Simulation summary

* Si2ON2 (space group Cmc21), Au on Si's site: r2SCAN meta-GGA r_min(Au–O), charge state q = +2 1.95 Å, gold displacement from the lattice site in the +2 charge state 0.37 Å, r_min(Au–N), charge state q = 0 1.97 Å, gold displacement from the lattice site in the 0 charge state 0.46 Å, r_min(Au–N), charge state q = -1 1.97 Å, gold displacement from the lattice site in the -1 charge state 0.50 Å
* zircon (ZrSiO₄), point defect Au_Si: DD-RSH-CAM r_min(Au–O), charge state q = -2 1.91 Å, gold displacement from the lattice site in the -2 charge state 0.69 Å, r_min(Au–O), charge state q = -3 1.93 Å, gold displacement from the lattice site in the -3 charge state 0.87 Å
* HfO₂ (hafnium(IV) oxide) (space group Pca2₁), point defect Au_Hf: r2SCAN meta-GGA r_min(Au–O), charge state q = -3 2.07 Å, gold displacement from the lattice site in the -3 charge state 1.04 Å
* ordered Hf₀.₅Zr₀.₅O₂ (space group Cmmm), point defect Au_Hf: HSE06 hybrid DFT r_min(Au–O), charge state q = +1 2.00 Å, gold displacement from the lattice site in the +1 charge state 0.01 Å, r_min(Au–O), charge state q = -1 2.01 Å, gold displacement from the lattice site in the -1 charge state 0.00 Å, r_min(Au–O), charge state q = -2 2.15 Å, gold displacement from the lattice site in the -2 charge state 0.00 Å
* monoclinic zirconium(IV) oxide (space group P2₁/c), point defect Auᵢ: DD-RSH-CAM (remark: this charge state isn't settled) r_min(Au–O), charge state q = -2 2.23 Å, r_min(Au–O), charge state q = -3 2.29 Å
* MgO (magnesium monoxide) (space group Fm3̄m), point defect Auᵢ: r2SCAN meta-GGA r_min(Au–O), charge state q = +3 1.92 Å, r_min(Au–O), charge state q = +2 1.93 Å, r_min(Au–O), charge state q = +1 1.95 Å, r_min(Au–O), charge state q = 0 2.24 Å, r_min(Au–O), charge state q = -1 2.08 Å
* B-ditantalum pentoxide, point defect Auᵢ: r2SCAN meta-GGA r_min(Au–O), charge state q = +5 1.96 Å, r_min(Au–O), charge state q = +3 1.99 Å, r_min(Au–O), charge state q = +1 2.00 Å
* antiferroelectric lead(II) zirconate, point defect Au_Zr: r2SCAN meta-GGA r_min(Au–O), charge state q = +1 2.01 Å, gold displacement from the lattice site in the +1 charge state 0.09 Å, r_min(Au–O), charge state q = -1 2.02 Å, gold displacement from the lattice site in the -1 charge state 0.07 Å, r_min(Au–O), charge state q = -3 2.01 Å, gold displacement from the lattice site in the -3 charge state 1.10 Å
* alpha-quartz silicon(IV) oxide (space group P3₂21), point defect Au_Si: r2SCAN meta-GGA (remark: this charge state isn't settled) r_min(Au–O), charge state q = -3 2.05 Å, gold displacement from the lattice site in the -3 charge state 0.72 Å
* ZnInGaO₄ (IGZO) (space group R3m), point defect Au_Ga: HSE06 hybrid DFT (remark: this charge state isn't settled) r_min(Au–O), charge state q = 0 1.97 Å, gold displacement from the lattice site in the 0 charge state 0.05 Å, r_min(Au–O), charge state q = -1 2.07 Å, gold displacement from the lattice site in the -1 charge state 0.09 Å
* Cu₂O (red copper oxide) (space group Pn3̄m), point defect Au_Cu: r2SCAN meta-GGA r_min(Au–O), charge state q = 0 2.05 Å, gold displacement from the lattice site in the 0 charge state 0.01 Å
* cubic yttrium sesquioxide (space group Ia3̄), point defect Au_Y, substitutional on Wyckoff letter d (multiplicity 24), surrounded by 6 oxygen atoms averaging 2.28 Å away: HSE06 hybrid DFT r_min(Au–O), charge state q = +2 2.03 Å, gold displacement from the lattice site in the +2 charge state 0.08 Å, r_min(Au–O), charge state q = +1 2.01 Å, gold displacement from the lattice site in the +1 charge state 0.12 Å, r_min(Au–O), charge state q = 0 2.00 Å, gold displacement from the lattice site in the 0 charge state 0.22 Å